DFT results

SevenNet-l3i5 (machine-learned potential) predicts that SnSi3C2Ge2 (Cm) (remark: doubtful: it relaxed to a cell whose proportions differ from the given one's by over 8%) has a bulk modulus of 101 GPa.
MACE-MPA-0 (machine-learned potential) predicts that Cd₆S₅Se (Cm) has a bulk modulus of 49 GPa.
SevenNet-l3i5+D3(BJ) (machine-learned potential) gives Sr2ScBiO6 (P4/mmm) a bulk modulus of 125 GPa.
MACE-MPA-0 (machine-learned potential) gives delta-hafnium nitride a bulk modulus of 283 GPa. As measured, it has a bulk modulus of 306 GPa (rock salt).
rev-vdW-DF2 predicts that zinc-blende silver chloride has a bulk modulus of 34 GPa. When AgCl (rock salt, Fm-3m) is measured, the bulk modulus is 44.19 GPa (single crystal, 293 K, adiabatic, ultrasonic pulse).
PET-OMat-S (machine-learned potential) predicts that Ta2NbGe3 (P-3m1) has a bulk modulus of 141 GPa.
PET-OMat-S+D3(BJ) (machine-learned potential) gives WMo3S8 (P-6m2) a bulk modulus of 59 GPa.
SevenNet-0 (machine-learned potential) predicts that NbSi₂C₃ (P3m1) has a bulk modulus of 195 GPa.
optB88-vdW gives ZnGeN2 (R-3m) a bulk modulus of 197 GPa.
MACE-MPA-0 (machine-learned potential) predicts that Mg2In2O5 (P63/mmc) has a bulk modulus of 122 GPa.
PET-OMat-S (machine-learned potential) predicts that ScNbSi₂ (Amm2) has a bulk modulus of 111 GPa.
PET-OMat-S (machine-learned potential) predicts that CdCo₃O₄ (P4̄m2) (remark: not the ground state) has a bulk modulus of 116 GPa.
DFT-PBE gives B2 MgLa a bulk modulus of 35 GPa.
SevenNet-0+D3(BJ) (machine-learned potential) predicts that In₆GaPAs₆ (Imm2) has a bulk modulus of 53 GPa.
DFT-PBEsol predicts that zinc-blende SiGe has a bulk modulus of 82 GPa.
GFN1-xTB (tight binding) gives Al₃Ga₃P₂As₄ (Cm) a bulk modulus of 64 GPa.
DFT-PBEsol gives In₆As₅N (P31m) a bulk modulus of 64 GPa.
SevenNet-0+D3(BJ) (machine-learned potential) gives KCl (potassium chloride) a bulk modulus of 21 GPa. In the lab, it shows a bulk modulus of 17.4 GPa (ultrasonic).
PET-OMat-S (machine-learned potential) gives PbSi₅Ge₆ (P3m1) a bulk modulus of 62 GPa.
DFT-PBEsol gives Cd₂BeS₂Se (Imm2) a bulk modulus of 66 GPa.
PET-OMat-S (machine-learned potential) gives Ga5PAs4 (I-4) a bulk modulus of 63 GPa.
PET-MAD-S 1.6 (machine-learned potential) predicts that TiNbRu2 (Fm-3m) has a bulk modulus of 169 GPa.
DFT-PBE gives Al₃N₂P (P3m1) a bulk modulus of 124 GPa.
PET-MAD-S 1.6 (machine-learned potential) predicts that AuGa₂ (Fm3̄m) has a bulk modulus of 88 GPa.
MACE-MPA-0 (machine-learned potential) predicts that HfW₃Si₃Ge (Pm) has a bulk modulus of 199 GPa.
DFT-PBEsol predicts that TiNbSi2 (Immm) has a bulk modulus of 159 GPa.
DFT-PBEsol predicts that metacinnabar (mercury sulfide) has a bulk modulus of 60 GPa. Experimentally, HgS (phase not stated) has a bulk modulus of 68.6 GPa.
MACE-MPA-0 (machine-learned potential) predicts that cubic barium stannate has a bulk modulus of 133 GPa. Experimentally, it has a bulk modulus of 146 GPa (cubic, ceramic).
MACE-MPA-0 (machine-learned potential) gives IrCoSi₂ (Pmn2₁) (remark: doubtful: it relaxed to a cell whose proportions differ from the given one's by over 8%) a bulk modulus of 188 GPa.
DFT-PBE predicts that CsCl-type ScAl (fixed ScPt cell) has a bulk modulus of 100 GPa.
DFT (LDA) predicts that SnSi₃ (R3̄m) (fixed GeSi₃ cell) has a bulk modulus of 124 GPa.
DFT-PBEsol gives NiSi2 (Fm-3m) a bulk modulus of 159 GPa.